Calculated properties

V4Rh5 (space group I4/mmm), (100) surface, 8.0 Å film; HSE12; theoretical VBM–CBM gap 0.00 eV
Ag1 F6 Ti1 (space group P-1), neutral oxygen interstitial (Oᵢ), 32-atom supercell, referenced to the pure elements; DFT-PBEsol; E_f 1.93 eV
BaMg6Al2 (space group P4/mmm), Sn substituting for Mg (12-fold site), 1 in 48; BLYP; electronic density of states near the Fermi level (within about 0.4 eV) 0.434 states/eV per atom
Fr1 Sc1 Se2 (space group P6₃/mmc), cesium dopant on a francium site (Cs(Fr)), 1 out of 8; DFT (r2SCAN); substitution energy -0.21 eV
Ag3 N1 O3 Se1 (space group R3c), cobalt dopant on a silver site (Co(Ag)), 1 out of 12; hybrid DFT (HSE06) (remark: doubtful: the moment doesn't fit the electron count, so bands are partly filled on this k-mesh); theoretical largest gap near E_F 1.306 eV; theoretical energy gap between occupied and unoccupied states 0.000 eV; total spin magnetic moment of the cell 2.5 Bohr magnetons; maximum local spin moment 2.613 Bohr magnetons
(100) Ba1 Cu1 Sn3 surface (space group I4mm), 4.9 Å thin film; DFT (r2SCAN) (remark: doubtful); electronic density of states near the Fermi level (within about 0.2 eV) 0.705 states/eV per atom
Pd4 Si4 Sr1, (100) slab, with a thickness of about 8 Å, orientation given in the ordered crystal's own axes; hybrid DFT (HSE06); theoretical VBM–CBM gap 0.00 eV
Al4 As3 Ga2 P3 (space group Pm), tin dopant on an arsenic site (Sn(As)) (site 3 of 3), 1 out of 6; r2SCAN+rVV10 (remark: doubtful: the moment doesn't fit the electron count, so bands are partly filled on this k-mesh); total spin magnetic moment of the cell 0.555 Bohr magnetons; maximum local spin moment 0.197 Bohr magnetons
C2 Sc3 Y3 (space group C2); r2SCAN+SOC; V/N 22.6 Å³ per atom
(0001) Cu1 Fe1 O3 surface (space group R-3), 4.5 Å thin film; hybrid DFT (HSE06) (remark: not the ground state; doubtful: it includes the strain energy of another functional's geometry); surface energy 0.42 J/m2
Co2 Ni1 Ru1 (space group P4/mmm), gold dopant on a ruthenium site (Au(Ru)), x_Au = 12.5%; DFT (r2SCAN); a-axis length 3.571 Å; lattice parameter c 3.714 Å; mean dopant–neighbour distance over the 12 closest atoms 2.590 Å; relative variation of the volume per atom 1.028 %
Al1 Co3 Ga2 Mn3 Ta3 (space group Imm2); hybrid DFT (HSE06) (remark: doubtful: it includes the strain energy of another functional's geometry); E_f 0.05 eV per atom
SnTe2 (space group Pa-3), (110) surface, 10.6 Å film; vdW-DF3-opt2; ionization energy 4.42 eV
Mo3 S1 Se3 Te2 (space group Cm); rVV10; V/N 22.6 Å³ per atom
SrFeN2 (space group P21/c), (010) surface, 15.3 Å film; hybrid DFT (HSE06); theoretical VBM–CBM gap 0.00 eV
Ag1 C1 Ca2 Ir1 (space group P4/mmm), platinum dopant on a silver site (Pt(Ag)), 1 out of 6; HSE12; electronic density of states near the Fermi level (within about 0.4 eV) 0.244 states/eV per atom